Simulation summary

According to r²SCAN with HSE06 band edges, Y(Al) in ordered Ga0.75Al0.25P (P-43m) (ordered alloy, under the most favorable growth conditions for the defect, Δμ_Y = -2.7 eV and Δμ_Al = -0.44 eV relative to the elemental phases) (remark: not converged with the cell's size; not checked against measurements) has a formation energy E_f of the defect with charge +1 for a Fermi level at the top of the valence band of 2.85 eV.
According to r²SCAN with HSE06 band edges + a polaron self-interaction correction, erbium substituting for boron in zinc-blende boron nitride (for atomic reservoirs at Δμ(Er) = 0 eV and Δμ(B) = 0 eV, zero being the pure element) (remark: not converged with the cell's size; the guest's 4f shell is frozen; not checked against measurements) has a formation energy E_f of the defect with charge +1 for a Fermi level at the top of the valence band of 8.78 eV.